compound  system  theory  γ$_{surf}$ [J/m²]
orthorhombic SrNbO$_3$ (001)  11.3 Å thick film  r2SCAN+D3(BJ)-ATM  1.60